First-principles data

crystal & space group & theory & electronic density of states at the Fermi level N(EF) [per eV per atom] \\
\hline
SrLa₂Zn₂Ga₂ & R3̄m & r2SCAN & 0.20 \\